Simulation summary

[r2SCAN+rVV10] Si(100)-(2×1) slab with one NH2 at the same end of every dimer in a row and one H at the opposite end, surface N atom (bonded to 2 H and Si, and to Al of the adsorbate; donating an H bond to N; level with the adsorbate-free surface's top heavy atom) beside intact adsorbed AlMe2(OiPr), surface coverage 0.85 nm⁻²: shortest bond length N-H = 1.02 Å, longest bond length N-H = 1.03 Å, bond length N-Si = 1.82 Å, bond length N-Al (to the adsorbate) = 2.02 Å, hydrogen-bond length from H to its acceptor (donated to N) = 2.24 Å
[r2SCAN+rVV10] hydroxylated (-111) surface of monoclinic ZrO2 with 4.5 bridging OH groups per nm², N atom (bonded to 3 H, and to Zr of the surface; donating an H bond to O) of intact adsorbed NH3, surface coverage 0.75 nm⁻² (remark: a bond of the surface opens): shortest bond length N-H = 1.01 Å, longest bond length N-H = 1.03 Å, bond length N-Zr (to the surface) = 2.40 Å, hydrogen-bond length from H to its acceptor (donated to O) = 1.98 Å, height above the adsorbate-free surface's top heavy atom = 0.7 Å